Formula	Space group	Theory	ΔHf [eV per atom]
YAg2In	Fm-3m	DFT-r2SCAN	-0.41